DFT results

Task: estimate the optPBE-vdW result for the (100) surface of TiNi2Cu in Pmmn (6.3 Å film).
Answer: work function 4.69 eV

Task: estimate the r²SCAN+D3(BJ) result for rhombohedral AgNaTeI₆ in R3.
Answer: bulk modulus 14 GPa

Q: What does GGA-PBEsol give for Pt_{Au} in hexagonal Au₂Nb in P6/mmm (8.33% Pt)?
A: The density of states within about 0.4 eV of the Fermi level is 0.319 states/eV per atom.

Q: What does GGA-PBEsol give for the (112̄0) rhombohedral ZnAg₂Sr surface in R3̄m (4.5 Å film)?
A: The density of states within about 0.2 eV of the Fermi level is 0.290 states/eV per atom.

Q: What does MS1 give for the (110) tetragonal Zn₂HfSc surface in P4/mmm (9.2 Å film) (remark: doubtful: it includes the strain energy of another functional's geometry)?
A: The surface energy is 1.56 J/m2.

Task: estimate the GGA-PBEsol result for Ni_{Pd} (next to 12 Cu) in triclinic Cu₇Pd₃ in P1̄ (1 in 9).
Answer: substitution energy 0.55 eV

Q: What does HSE give for the (001) orthorhombic TlK₂Br₃ surface in Immm (13.9 Å film)?
A: The electron affinity is 1.21 eV.

Task: estimate the HISS result for Na3Sr2CaSb2Bi in Amm2.
Answer: calculated band gap 1.54 eV

Q: What does DD-RSH-CAM give for Ge substituting for B in GaAlBN3 in P21 (1 in 6)?
A: The calculated widest gap near the Fermi level is 3.255 eV, the calculated gap between filled and empty levels is 1.439 eV, the net spin moment of the cell is 1 μB and the largest spin moment on one atom is 0.148 μB.

Q: What does DFT-LDA give for Si_{Bi} (q = 0) in a sheet of SiBiTe₃ (30-atom cell)?
A: The calculated widest gap near the Fermi level is 0.599 eV and the calculated gap between filled and empty levels is 0.000 eV.

Task: estimate the GGA-PBEsol result for Ag substituting for Ni (site 1 of 3) in CrNi7 in P-6m2 (1 in 21).
Answer: lattice constant a 4.956 Å, lattice constant c 4.026 Å, mean distance from the doped site to its 12 nearest neighbours 2.529 Å and change in volume per atom 2.531 %

Task: estimate the GGA-PBEsol result for HfZrTi2As2 in I4mm.
Answer: volume 17.0 Å³/atom